When germanium(II) telluride (GeTe) (space group F-43m, cubic) is calculated with r²SCAN+rVV10 (remark: doubtful: it includes the strain energy of another functional's geometry), the energy relative to the rocksalt structure is 332.8 meV/atom.
We ran LDA on wurtzite MgO (space group P63mc) (remark: doubtful: it includes the strain energy of another functional's geometry) and found that its energy relative to the rocksalt structure is 141.7 meV/atom.